Simulation summary

Be6CH4Cl12 [I-43m]
functional: r2SCAN+D3
density: 1.81 g/cm³
energy above competing phases: 19 meV/atom

SrCaTi2O6 [Pmc21, No. 26]
functional: r2SCAN+rVV10
formation energy: -3.51 eV per atom